First-principles data

crystal	space group	case	functional	remark	result
GeSi5N8	I-4, #82	neutral V_Si center (site 2 of 2), 28-atom supercell, elemental reference states	RPBE	doubtful: it includes the strain energy of another functional's geometry	formation energy E_f 9.11 eV
Sc3InN4	I4/mmm, #139	(100) facet, t_film = 6.8 Å	DFT-PBEsol	-	conduction band minimum below the vacuum level 2.74 eV
SiGe	Imm2, #44	(010) facet, film thickness: 3.9 Å, termination: H	HSE06@PBE	-	computed smallest direct gap 2.752 eV
Ga6Te2SSe3	-	free-standing 2D crystal	DFT-PBE	doubtful	conduction band minimum below the vacuum level 3.84 eV
HfSTe	P3m1, #156	-	PBE+D3(BJ)	-	average DOS within approximately ±0.4 eV of the Fermi level 0.211 states/eV per atom
CdZn3S4	Amm2, #38	-	r²SCAN+D3(BJ)	-	E_f -0.91 eV/atom
InGaS2	R3m, #160	free-standing 2D crystal, 1L	PBE+D3(BJ)	-	computed smallest direct gap 2.097 eV
Ni2CuAl3	Cmmm, #65	(010) facet, t_film = 6.1 Å	DFT-PBE	-	average DOS within approximately ±0.2 eV of the Fermi level 0.479 states/eV per atom
AgPS3	C2/m	(010) surface, 6.7 Å film	LAK	-	conduction band minimum below the vacuum level 3.73 eV
InAl3As3Sb	Cm, #8	-	MACE-MPA-0 (machine-learned potential)	-	compression modulus 62 GPa
HfSSe	-	neutral V_Se center in a sheet, 36-atom host supercell	hybrid DFT (HSE06)	-	conduction band minimum below the vacuum level 4.71 eV
Cu2HfP2	P-3m1, #164	(0001) facet, t_film = 12.1 Å	SevenNet-l3i5 (machine-learned potential)	-	γ_surf 0.63 J m-2